compound	symmetry	functional	V/N [Å³ per atom]
L21 Ru₂TiGe	-	r2SCAN meta-GGA	13.8
LiCu7Mo3O16(ClO4)	P1	HSE06 hybrid DFT	13.3
KB₅C	P3₁	r2SCAN meta-GGA	10.0
TcAl	P4/mmm	r2SCAN meta-GGA	14.3
Ti3O3N2	C2/c	HSE06 hybrid DFT	10.6
Sr₁₆Ca₈Ti₂₃TeO₇₂	P1	r2SCAN meta-GGA	11.8
Ta₃PtGe₂C	Fd3̄m	r2SCAN meta-GGA	14.5
Sm₃Ni₃Sb₄	I4̄3d	r2SCAN meta-GGA	21.9